DFT results

1. RuIrCo2 [#12], +1.6% uniaxial strain along [010]: DFT (PBE) N(E) within ~0.2 eV of E_F 1.470 states/eV per atom, mean Fermi velocity ⟨v_F⟩ 3.270 10⁵ m/s, spin polarization near the Fermi level -9.61 %, highest spin magnetic moment among all atomic sites 1.262 μ_B, ΔE vs. the undeformed cell 3.711 meV/atom, σ (uniaxial, tension positive) 5.822 GPa
2. SnSi3 [P-4m2]: DFT (PBEsol) average volume per atom 23 Å³ per atom
3. CoCd3O4 [Pm]: DFT (LDA) net magnetic moment μ 0.0 μB per atom
4. CdHgZn2S4 [#8]: DFT (r2SCAN) average volume per atom 23 Å³ per atom